Computed values

| crystal | space group | case | theory | remark | result |
|---|---|---|---|---|---|
| *CH3CH2CH2CH2 → *CH3CH2CH2CH + *H on the Al/Ru-terminated RuAl(110) facet | - | - | harmonic transition-state theory on RPBE//rev-vdW-DF2 | - | log10 of the rate constant of the forward reaction in s⁻¹ at 200 °C 11.5; log10 of the rate constant of the forward reaction in s⁻¹ at 300 °C 11.8; log10 of the rate constant of the forward reaction in s⁻¹ at 400 °C 12.0; log10 of the reverse rate constant in s⁻¹ at 300 °C, per site at unit coverages 8.5 |
| a-InGaO (In:Ga = 1:5) | - | In atom (bonded to 6 O; 3.82 Å from the defect) at an O vacancy with one H 2.8 Å away (charge -1; as H on metal; the missing O was bonded to 3 Ga; the metals nearest to the vacant site are Ga at 1.5 Å, Ga at 1.7 Å, Ga at 2.2 Å, Ga at 3.2 Å and Ga at 3.3 Å) | r2SCAN | not checked against measurements; a learned potential made the glass; metals trap two of the electrons, and in HSE06 such forms are almost never as stable as charge +1; without the cell's charged background, about 0.2 eV higher per unit of positive charge; with the core hole its sign may differ | initial-state contribution to the In 1s binding energy shift from the average over In atoms in the defect-free film -0.73 eV; initial-state In 1s core-level binding energy shift relative to the same atom in the defect-free structure 0.00 eV |
| c-In2O3 | - | In vacancy paired with Mg replacing In, on In bonded to 6 O at 2.18 Å on average and In bonded to 6 O at 2.19 Å on average, magnetization 3 μB per cell at charge +1 and 2 μB per cell at charge 0 | r2SCAN | the same atoms are lower as another defect; this method missed its lab check | (+/0) level relative to the valence band maximum 0.25 eV; (+/0) level's depth below the conduction band minimum 1.42 eV |
| an SnS-type monolayer of SiGeSeTe (Si and Te above, Ge and Se below) | - | relaxed from a polar start | HSE06 on r²SCAN+rVV10 geometries | not checked against measurements; another form is lower than the polar one | 2D polarization (in-plane) 447 pC/m; electrostatic potential offset of the upper vacuum from the lower vacuum -0.240 V; effective charge per metal atom averaged over the polar displacement 5.8 e |
| H:Si0.5Ge0.5(100)-2×1 (two H per dimer, one on each atom) | - | reaction Si-H* + SiCl4 → Si-SiCl3* + HCl (ligand exchange on a hydrogen-ended surface), cell cross-section 1.22 nm² parallel to the surface | r²SCAN+rVV10 | not checked against measurements; one random arrangement of the alloy | E_ads of the unreacted molecule (negative = bound) -0.30 eV; overall reaction energy, from separated reactants to separated products 0.45 eV; reaction energy excluding product desorption (separated reactants to adsorbed products) 0.28 eV; desorption energy E_des (gaseous product) 0.18 eV |
| ordered AlSb0.75As0.25 | P-43m | H replacing As, chemically ordered alloy | r²SCAN+rVV10 with HSE06 band edges | a charge may not be stable | lowest charge state that is stable -2 e |
| single Sn adatom at a type-A step edge (square microfacet) of Ru(0001) | - | - | RPBE | - | energy at the lower step edge relative to the terrace -0.893 eV |
| MgO(100) with 2 Cl substituted for each O at 5.7 per nm², from the bare surface | - | recoil ejection of Mg from the surface, outward normal impulse on the magnesium atom, bound to the surface via 6 chlorine neighbors and recessed 1.42 Å from the highest atom, 1.41 nm² simulation cell at 0 K | r2SCAN | - | mean d_Mg-Cl to the surface prior to the kick 2.57 Å; QTAIM charge of the kicked Mg atom prior to the kick 1.70 e; mean Bader charge on the bonded Cl neighbors before the kick -0.85 e |